{"formula": "amorphous Al2O3 with 7.2 OH per nm²", "case": "ethanethiol adsorbed, 1.11 nm² cell", "xc": "transition-state theory on ωB97M-V//r²SCAN+rVV10", "remark": "not checked against measurements; one patch of a glass that a learned potential made; the slab has a lower form", "Arrhenius parameter Ea of molecular desorption at 250 °C [eV]": 0.74, "log10 k_des (k_des in s⁻¹) for desorption of the intact molecule at 150 °C": 8.2, "log10 k_des (k_des in s⁻¹) for desorption of the intact molecule at 250 °C": 9.9, "log10 k_des (k_des in s⁻¹) for desorption of the intact molecule at 350 °C": 11.1, "log10 k_des (k_des in s⁻¹) for desorption of the intact molecule at 450 °C": 11.9}
{"formula": "OH-terminated amorphous HfO2 (6.7 OH nm⁻²)", "case": "(cyclopentadienyl)tris(dimethylamido)hafnium adsorbed on a full inhibitor layer of butylamine (bound by BuNH2 + OH* → C4H10N* + H2O; 4.2 per nm²), less one molecule per cell,, 1.19 nm² cell", "xc": "transition-state theory on optB88-vdW//r²SCAN+rVV10", "remark": "not checked against measurements; one patch of a glass that a learned potential made; with estimated vibrations", "Arrhenius parameter Ea of molecular desorption at 250 °C [eV]": 0.96, "log10 k_des (k_des in s⁻¹) for desorption of the intact molecule at 150 °C": 7.6, "log10 k_des (k_des in s⁻¹) for desorption of the intact molecule at 250 °C": 9.8, "log10 k_des (k_des in s⁻¹) for desorption of the intact molecule at 350 °C": 11.3}
{"formula": "OH-terminated amorphous SiO2 (4.1 OH nm⁻²)", "case": "(benzene)(1,3-cyclohexadiene)ruthenium adsorbed on a full inhibitor layer of (dimethylamino)trimethylsilane (bound by SiMe3(NMe2) + H* → SiC3H9* + C2H7N; 2.8 per nm²), less one molecule per cell,, 1.45 nm² cell", "xc": "transition-state theory on ωB97M-V//r²SCAN+rVV10", "remark": "not checked against measurements; one patch of a glass that a learned potential made; the slab has a lower form; with estimated vibrations", "Arrhenius parameter Ea of molecular desorption at 250 °C [eV]": 0.71, "log10 k_des (k_des in s⁻¹) for desorption of the intact molecule at 150 °C": 9.5, "log10 k_des (k_des in s⁻¹) for desorption of the intact molecule at 250 °C": 11.1, "log10 k_des (k_des in s⁻¹) for desorption of the intact molecule at 350 °C": 12.2}
{"formula": "bare (0001) face of ruthenium", "case": "RuO4 adsorbed on a full inhibitor layer of benzenethiol (bound by PhSH → C6H5* + S* + ½ H2; 1.9 per nm²), 1.57 nm² cell", "xc": "transition-state theory on rev-vdW-DF2//r²SCAN+rVV10", "remark": "not checked against measurements; the inhibitors move aside, over an unknown barrier; with estimated vibrations", "Arrhenius parameter Ea of molecular desorption at 250 °C [eV]": 2.43, "log10 k_des (k_des in s⁻¹) for desorption of the intact molecule at 150 °C": -11.2, "log10 k_des (k_des in s⁻¹) for desorption of the intact molecule at 250 °C": -5.7, "log10 k_des (k_des in s⁻¹) for desorption of the intact molecule at 350 °C": -1.9}
{"formula": "a-Si3N4 with an areal density of 4.3 per nm² for NH2 and 4.3 per nm² for NH", "case": "H2O adsorbed on a full inhibitor layer of acetylacetone (enol) (bound by Hacac + NH2* → C5H7O2* + NH3; 3.4 per nm²), 1.16 nm² cell", "xc": "transition-state theory on optB88-vdW//r²SCAN+rVV10", "remark": "r2SCAN+rVV10 missed its lab check on layers' densities and losses; one patch of a glass that a learned potential made; the slab has a lower form", "Arrhenius parameter Ea of molecular desorption at 250 °C [eV]": 0.27, "log10 k_des (k_des in s⁻¹) for desorption of the intact molecule at 150 °C": 12.1, "log10 k_des (k_des in s⁻¹) for desorption of the intact molecule at 250 °C": 12.7}
{"formula": "bare (110) face of tungsten", "case": "(cyclopentadienyl)tris(dimethylamido)hafnium adsorbed on a full inhibitor layer of (dimethylamino)trimethylsilane (bound by SiMe3(NMe2) → SiC5H14N* + ½ H2; 2.0 per nm²), less one molecule per cell,, 1.48 nm² cell", "xc": "transition-state theory on rev-vdW-DF2//r²SCAN+rVV10", "remark": "not checked against measurements; with estimated vibrations", "Arrhenius parameter Ea of molecular desorption at 250 °C [eV]": 1.93, "log10 k_des (k_des in s⁻¹) for desorption of the intact molecule at 150 °C": 1.0, "log10 k_des (k_des in s⁻¹) for desorption of the intact molecule at 250 °C": 5.4, "log10 k_des (k_des in s⁻¹) for desorption of the intact molecule at 350 °C": 8.4}
{"formula": "bare TiN(100) surface", "case": "MoCl5 adsorbed on a full inhibitor layer of thiophene (bound by thiophene → C4H3S* + ½ H2; 3.9 per nm²), 1.78 nm² cell", "xc": "transition-state theory on r²SCAN+rVV10", "remark": "not checked against measurements; with estimated vibrations", "Arrhenius parameter Ea of molecular desorption at 400 °C [eV]": 2.80, "base-10 logarithm of the Arrhenius A factor for non-dissociative desorption in s⁻¹ at 400 °C": 18.7, "log10 k_des (k_des in s⁻¹) for desorption of the intact molecule at 250 °C": -8.3, "log10 k_des (k_des in s⁻¹) for desorption of the intact molecule at 400 °C": -2.2, "log10 k_des (k_des in s⁻¹) for desorption of the intact molecule at 550 °C": 1.6}
{"formula": "bare (111) face of copper", "case": "tricarbonyl(trimethylenemethane)ruthenium adsorbed on a full inhibitor layer of hexafluoroacetylacetone (enol) (bound by Hhfac → C5HO2F6* + ½ H2; 2.7 per nm²), less one molecule per cell,, 1.48 nm² cell", "xc": "transition-state theory on rev-vdW-DF2//r²SCAN+rVV10", "remark": "not checked against measurements; the inhibitors move aside, over an unknown barrier; with estimated vibrations", "Arrhenius parameter Ea of molecular desorption at 250 °C [eV]": 0.59, "log10 k_des (k_des in s⁻¹) for desorption of the intact molecule at 150 °C": 10.6, "log10 k_des (k_des in s⁻¹) for desorption of the intact molecule at 250 °C": 12.0, "log10 k_des (k_des in s⁻¹) for desorption of the intact molecule at 350 °C": 12.9}
{"formula": "bare Mo(110)", "case": "phenylphosphonic acid adsorbed, 1.12 nm² cell", "xc": "transition-state theory on rev-vdW-DF2//r²SCAN+rVV10", "remark": "this method missed its lab check on desorption", "Arrhenius parameter Ea of molecular desorption at 250 °C [eV]": 3.83, "log10 k_des (k_des in s⁻¹) for desorption of the intact molecule at 150 °C": -25.6, "log10 k_des (k_des in s⁻¹) for desorption of the intact molecule at 250 °C": -16.8, "log10 k_des (k_des in s⁻¹) for desorption of the intact molecule at 350 °C": -10.9, "log10 k_des (k_des in s⁻¹) for desorption of the intact molecule at 450 °C": -6.7}
{"formula": "hydroxylated m-ZrO2(-111) surface (4.5 bridging OH/nm²)", "case": "H2O adsorbed on a full inhibitor layer of bis(dimethylamino)dimethylsilane (bound by SiMe2(NMe2)2 + H* → SiC4H12N* + C2H7N; 2.3 per nm²), 1.33 nm² cell", "xc": "transition-state theory on HSE06-D3(BJ)//r²SCAN+rVV10", "remark": "r2SCAN+rVV10 missed its lab check on layers' densities and losses", "Arrhenius parameter Ea of molecular desorption at 250 °C [eV]": 0.85, "log10 k_des (k_des in s⁻¹) for desorption of the intact molecule at 150 °C": 6.5, "log10 k_des (k_des in s⁻¹) for desorption of the intact molecule at 250 °C": 8.5, "log10 k_des (k_des in s⁻¹) for desorption of the intact molecule at 350 °C": 9.8, "log10 k_des (k_des in s⁻¹) for desorption of the intact molecule at 450 °C": 10.7}
{"formula": "OH-terminated amorphous TiO2 (4.1 OH nm⁻²)", "case": "bis(ethylcyclopentadienyl)ruthenium adsorbed on a full inhibitor layer of (dimethylamino)trimethylsilane (bound by SiMe3(NMe2) + H* → SiC3H9* + C2H7N; 3.4 per nm²), less one molecule per cell,, 1.46 nm² cell", "xc": "transition-state theory on rev-vdW-DF2//r²SCAN+rVV10", "remark": "not checked against measurements; one patch of a glass that a learned potential made; with estimated vibrations", "Arrhenius parameter Ea of molecular desorption at 250 °C [eV]": 0.78, "log10 k_des (k_des in s⁻¹) for desorption of the intact molecule at 150 °C": 9.0, "log10 k_des (k_des in s⁻¹) for desorption of the intact molecule at 250 °C": 10.7, "log10 k_des (k_des in s⁻¹) for desorption of the intact molecule at 350 °C": 11.9}
{"formula": "bare Co(0001)", "case": "MoO2Cl2 adsorbed on a full inhibitor layer of acetylacetone (enol) (bound by Hacac → C5H7O2* + ½ H2; 2.7 per nm²), less one molecule per cell,, 1.47 nm² cell", "xc": "transition-state theory on r²SCAN+rVV10", "remark": "not checked against measurements; with estimated vibrations", "Arrhenius parameter Ea of molecular desorption at 400 °C [eV]": 2.39, "base-10 logarithm of the Arrhenius A factor for non-dissociative desorption in s⁻¹ at 400 °C": 17.2, "log10 k_des (k_des in s⁻¹) for desorption of the intact molecule at 250 °C": -5.8, "log10 k_des (k_des in s⁻¹) for desorption of the intact molecule at 400 °C": -0.6, "log10 k_des (k_des in s⁻¹) for desorption of the intact molecule at 550 °C": 2.6}
{"formula": "amorphous MoO3 with 4.1 OH per nm² (a model of molybdenum's native oxide)", "case": "tricarbonyl(trimethylenemethane)ruthenium adsorbed on a full inhibitor layer of 3-hexyne (bound by hexyne + H* → C6H11*; 2.7 per nm²), less one molecule per cell,, 1.46 nm² cell", "xc": "transition-state theory on rev-vdW-DF2//r²SCAN+rVV10", "remark": "not checked against measurements; one patch of a glass that a learned potential made; with estimated vibrations", "Arrhenius parameter Ea of molecular desorption at 250 °C [eV]": 0.60, "log10 k_des (k_des in s⁻¹) for desorption of the intact molecule at 150 °C": 10.4, "log10 k_des (k_des in s⁻¹) for desorption of the intact molecule at 250 °C": 11.8, "log10 k_des (k_des in s⁻¹) for desorption of the intact molecule at 350 °C": 12.7}
{"formula": "bare (110) face of tantalum", "case": "MoCl5 adsorbed, 1.23 nm² cell", "xc": "transition-state theory on optB88-vdW//r²SCAN+rVV10", "remark": "not checked against measurements; a lower, reacted state exists", "Arrhenius parameter Ea of molecular desorption at 250 °C [eV]": 7.46, "log10 k_des (k_des in s⁻¹) for desorption of the intact molecule at 150 °C": -69.9, "log10 k_des (k_des in s⁻¹) for desorption of the intact molecule at 250 °C": -52.9, "log10 k_des (k_des in s⁻¹) for desorption of the intact molecule at 350 °C": -41.4, "log10 k_des (k_des in s⁻¹) for desorption of the intact molecule at 450 °C": -33.1}
{"formula": "amorphous WO3 with 4.1 OH per nm² (a model of tungsten's native oxide)", "case": "HfCl4 adsorbed on a full inhibitor layer of bis(dimethylamino)dimethylsilane (bound by SiMe2(NMe2)2 + 2 H* → SiC4H13N* + C2H7N; 2.0 per nm²), less one molecule per cell,, 1.46 nm² cell", "xc": "transition-state theory on r²SCAN+rVV10", "remark": "not checked against measurements; one patch of a glass that a learned potential made; with estimated vibrations", "Arrhenius parameter Ea of molecular desorption at 250 °C [eV]": 2.07, "base-10 logarithm of the Arrhenius A factor for non-dissociative desorption in s⁻¹ at 250 °C": 17.8, "log10 k_des (k_des in s⁻¹) for desorption of the intact molecule at 150 °C": -6.9, "log10 k_des (k_des in s⁻¹) for desorption of the intact molecule at 250 °C": -2.2, "log10 k_des (k_des in s⁻¹) for desorption of the intact molecule at 350 °C": 1.0}
{"formula": "clean C54-TiSi2(001)", "case": "tetrakis(dimethylamido)hafnium adsorbed on a full inhibitor layer of bis(dimethylamino)dimethylsilane (bound by SiMe2(NMe2)2 → SiC4H12N* + C2H6N*; 1.3 per nm²), less one molecule per cell,, 1.57 nm² cell", "xc": "transition-state theory on rev-vdW-DF2//r²SCAN+rVV10", "remark": "not checked against measurements; the slab has a lower form; with estimated vibrations", "Arrhenius parameter Ea of molecular desorption at 250 °C [eV]": 2.84, "log10 k_des (k_des in s⁻¹) for desorption of the intact molecule at 150 °C": -9.7, "log10 k_des (k_des in s⁻¹) for desorption of the intact molecule at 250 °C": -3.3, "log10 k_des (k_des in s⁻¹) for desorption of the intact molecule at 350 °C": 1.1}